r2SCAN gives Y3In in Pm-3m, no. 221 an electric field gradient (EFG) V_zz at yttrium nuclei of 0.69 ×10²¹ V/m², an asymmetry parameter η of the Y EFG tensor of 0.00 and an electric field gradient (EFG) V_zz at indium nuclei of 0.00 ×10²¹ V/m².

r2SCAN gives Mg3NbPd12 in P4/mmm, no. 123 an electric field gradient (EFG) V_zz at niobium nuclei of -0.33 ×10²¹ V/m², an asymmetry parameter η of the Nb EFG tensor of 0.00, a size of the Nb NMR quadrupolar coupling C_Q of 2.58 MHz and a highest nuclear quadrupole resonance frequency of niobium of 0.431 MHz.